We ran HSE06@PBE on a two-dimensional structure of Bi$_{3}$SbTe$_{6}$ (+0.8% biaxial strain in its plane) and found that its calculated band gap is 1.18 eV.

We ran HSE on a two-dimensional structure of GeSSe (-0.8% biaxial strain in its plane) (remark: doubtful: the step to a band edge, which was taken from another method's bands, may not hold here) and found that its calculated smallest direct gap is 1.434 eV.

We ran HSE on a two-dimensional structure of ordered W$_{0.5}$Mo$_{0.5}$Se$_{1.5}$S$_{0.5}$ (remark: doubtful) and found that its ionization energy is 5.88 eV.

Experimentally, Ni3Fe (Pm-3m) has an ordered moment of 3 μB (for Fe, ordered alloy, approximate value, neutron scattering). We ran BLYP on L12 Ni3Fe (Pm-3m) and found that its density of states within about 0.2 eV of the Fermi level is 0.809 states/eV per atom, its mean Fermi velocity is 2.982 10⁵ m/s, its spin polarisation near the Fermi level is -62.61 % and its largest spin moment on one atom is 2.843 μB.

When cubic Rb$_{4}$ZrSe$_{4}$ (P$\bar{4}$3m, No. 215) is calculated with optB88-vdW (remark: doubtful), the hole mass (harmonic mean over directions) is 4.940 m_e.

We ran GGA-PBE on trigonal MoSi$_{4}$C$_{5}$ (P3m1, No. 156) and found that its density of states within about 0.2 eV of the Fermi level is 0.161 states/eV per atom.

We ran PET-OMat-S (machine-learned potential) on tetragonal InBP$_{2}$ (P$\bar{4}$m2, No. 115) and found that its elastic constant C44 is 68.63 GPa, its Poisson's ratio (Hill average) is 0.282, its Vickers hardness (empirical estimate) is 7.124 GPa, its longitudinal speed of sound in a polycrystal is 5.999 km/s, its transverse speed of sound in a polycrystal is 3.306 km/s and its elastic Debye temperature is 418.3 K.

When zinc-blende AlP (-1% biaxial strain in the (001) plane) is calculated with r²SCAN, the volume is 20.3 Å³/atom.